First-principles data

[DFT-r2SCAN] interstitial H near the interface of orthorhombic Hf0.5Zr0.5O2(100) on amorphous SiO2, 6.4 Å into the amorphous SiO2 from interface 1, bonded to 1 O at charge +1, bonded to 1 Si at charge -1 (remark: one site in one model; a metastable level in HSE06; the H stays a proton, with its electrons on the stack's own atoms; its depth differs with its charge; the same calculation in HSE06 missed its lab check): transition level above valence band of orthorhombic Hf0.5Zr0.5O2 (0/-1) = 3.03 eV